Computed values

wurtzite-type ZnO containing Sc at 8.33% of cation sites and charge-balancing cation vacancies at 4.17% of cation sites (fully relaxed, one Zn42Sc4O48 SQS, lowest unconstrained polarization switching pathway found for 48 f.u.) was studied in HSE06 on r²SCAN+rVV10 geometries (remark: not checked against measurements), where its polarization reversal barrier equals 34.6 meV per formula unit. Platinum substituting for nitrogen in MoN (Pnma) was studied in PBEsol on r²SCAN geometries (remark: not checked against measurements; the perfect host can distort, which makes this less sure), where its heat of solution of platinum (references: bulk Pt, N2) equals 6.05 eV. Within DFT-r2SCAN, Sb migration by the vacancy mechanism in RhAl (Pm-3m) (on Al's site, paired with a vacancy of Al, rich limits set by the pure elements or spontaneous vacancies, ignoring other compounds) (remark: this method missed its lab check; an upper bound; diffusion in real samples may be far faster) is found to have a Rh-rich activation energy for diffusion via equilibrium vacancies of 1.62 eV and an Al-rich activation energy for diffusion via equilibrium vacancies of 3.41 eV. Within DFT-r2SCAN, a scandium monovacancy next to hydrogen in an interstitial position in cubic Sc2O3 (Ia-3) (charge 0, C1 symmetry, local vibrational mode: the 2nd highest of 4, a bend or wag of H across its bond to O) is found to have a mode frequency (harmonic) of 889 1/cm and an ω_harm (¹⁶O→¹⁸O, one O at 0.98 Å from defect H) of 887 1/cm. Sn on Te's site in rhombohedral Bi2Te3 (R-3m) (on the 6c site with 3 Bi + 2 Te neighbours at a mean 3.36 Å) was studied in DFT-HSE06, where its d_min(Sn–Bi), q = -2 equals 3.05 Å and its Δr(Sn) from the lattice site, q = -2 equals 0.45 Å. the aqueous cleavage of the Ge-O bond of Ge(OH)3-OGe(OH)3 (a cluster model of GeO2) by HF (1 further explicit water, etchant at 1 mol/L, associative path) was studied in PBE0-D3(BJ)/SMD//B3LYP-D4 (remark: this method missed its lab check), where its Gibbs free energy of the reactant complex relative to the separated reactants at 25 °C equals 11.2 kJ mol⁻¹, its Gibbs free energy of the first transition state (Ge-F bond formation and H transfer) relative to the separated reactants at 25 °C equals 37.5 kJ mol⁻¹, its ΔG for forming the first intermediate, an adduct, from the separate reactants at 25 °C equals 25.5 kJ mol⁻¹, its free energy of intermediate 2 (an adduct) with respect to the isolated reactants at 25 °C equals 10.9 kJ mol⁻¹, its relative free energy of TS3 (2 H transfers, 25 °C, isolated reactants = 0) equals 35.3 kJ mol⁻¹ and its G_rel of the 3rd intermediate (adduct, T = 25 °C, zero at isolated reactants) equals 16.3 kJ mol⁻¹. Within transition-state theory on ωB97M-V//r²SCAN+rVV10, the reaction PH3(g) + CH3* → PH2* + CH4(g) (exchange with a surface group; the molecule's H atom bonds to the surface group's C atom, and the rest of the molecule stays on the surface) at a surface Al atom on otherwise clean AlSb(110) (a neighbouring Sb bears H, 1.61 nm² cell) (remark: not checked against measurements; the barrier may be largely the molecule's release from another site) is found to have a log10 of the gas-surface reaction rate in s⁻¹ per free site at a reactant gas pressure of 1 Torr and 400 °C of -2.0, a log10 of the gas-surface reaction rate in s⁻¹ per free site at a reactant gas pressure of 1 Torr and 550 °C of -1.3, a log10 of the gas-surface reaction rate in s⁻¹ per free site at a reactant gas pressure of 1 Torr and 700 °C of -0.8, a log10 k (s⁻¹) for barrier crossing from the adsorbed state, 400 °C of 0.9, a log10 k (s⁻¹) for barrier crossing from the adsorbed state, 550 °C of 2.9 and a log10 k (s⁻¹) for barrier crossing from the adsorbed state, 700 °C of 4.2. O interstitial near the amorphous La2O3/amorphous SiO2 interface (2.0 Å into the amorphous SiO2 from interface 1, bonded to 1 La + 1 O + 1 Si at charge 0, bonded to 2 Si at charge -2) was studied in DFT-r2SCAN (remark: one site in one model; shallow levels aren't counted; includes a wider rearrangement of the stack), where its stable defect charge at E_F − E_V = 0, with E_V that of a-La2O3 equals 0.00 e and its equilibrium charge state at E_F = E_C in a-La2O3 equals -2 e. Within DFT-r2SCAN, gallium substituting for silicon next to magnesium substituting for silicon in 4H-SiC (4H polytype, charge 0, Cs symmetry, local vibrational mode: the highest of 3, mostly of atoms other than the defect's Mg, in a phonon gap) (remark: its lab check passed, but had no case like this) is found to have a mode frequency (harmonic) of 665 1/cm, a harmonic vibrational wavenumber after ²⁴Mg → ²⁶Mg substitution of the defect Mg atom of 663 1/cm and an ω_harm (one ¹²C → ¹³C, 2.10 Å from defect Mg) of 651 1/cm. Within DFT-r2SCAN, nitrogen substituting for phosphorus next to a phosphorus monovacancy in GaP (charge +3, atom: Ga with 1 N at 1.95 Å and 2 P at 2.34 Å, 2.0 Å from the defect) is found to have a ground-state Bader charge of Ga of 0.96 e and a defect-induced change in the Bader charge on gallium of 0.16 e. Within HSE06 on r²SCAN geometries, InP (F-43m) with Ca on 6.25% of the In sites (1.2×10²¹ cm⁻³) (periodic array of neutral dopants, at the undoped r2SCAN+rVV10 lattice, no spin-orbit coupling) (remark: not checked against measurements) is found to have a depth of E_F below the valence-band edge for rigid undoped-host bands with the same hole count of 0.284 eV and a Fermi-level density of states N(E_F) for the same number of holes in rigid host bands of 6.8e+21 per eV per cm³. InAs (F-43m) with Ca on 6.25% of the In sites (1.1×10²¹ cm⁻³) (periodic array of neutral dopants, at the undoped r2SCAN+rVV10 lattice, no spin-orbit coupling) was studied in DFT-r2SCAN (remark: not checked against measurements), where its ε_v − ε_F equals 0.221 eV and its CBM position above E_F equals 0.603 eV.